Computed values

| Compound | Symmetry | Case | measured | Method | Remark | Result |
|---|---|---|---|---|---|---|
| CsCl-type MgSc | - | under uniaxial strain of +0.8% in the [110] direction | - | DFT (PBE) | - | mean atomic volume 23.4 Å³ per atom |
| RuNi$_{2}$AgAl$_{4}$ | R-3m | biaxial ε$_{∥}$ = +2.4%, (0001) plane | - | DFT (PBE) | - | unit-cell parameter a 4.326 angstrom; cell parameter along the c axis 20.70 angstrom; crystallographic density D$_{x}$ 6.450 g/cm3; avg. NN distance r$_{NN}$ 2.511 angstrom; minimum first-shell coordination distance d$_{min}$ of Al 2.466 angstrom; d$_{max}$ from Al to its first coordination shell 3.115 angstrom |
| TiVS$_{4}$ | - | 2D form | - | DFT (PBE) | - | magnetization M 0.16 μB per atom |
| MoWO$_{4}$ | Pc | - | - | SevenNet-l3i5 (machine-learned potential) | doubtful: it relaxed to a cell whose proportions differ from the given one's by over 8% | lowest zone-center optical phonon frequency (negative if imaginary) 77.90 cm^-1 |
| SiO2 | P6222 | - | SiO2 (quartz, P3121): band gap = 9.0 eV (approximate) | PBE0 | - | calculated E$_{gap}$ 8.02 eV |
| ilmenite-type sodium bismuthate | - | - | - | DFT (PBEsol) | - | average electron effective mass 0.35 m0 |
| wurtzite aluminum phosphide | P6$_{3}$mc | - | AlP (F-43m): smallest direct gap = 3.6 eV (298 K) | GW (G0W0 from PBE) | - | calculated minimum direct band gap 3.290 eV |
| GaY$_{2}$H$_{9}$ | P-3m1 | - | - | revPBE | - | average electron effective mass 0.90 m0 |